Crystal, Symmetry, Method, Average distance d_avg from Ag to the 2 nearest atoms [Å]
Ca8Pd6CuAg, #42, r2SCAN, 2.762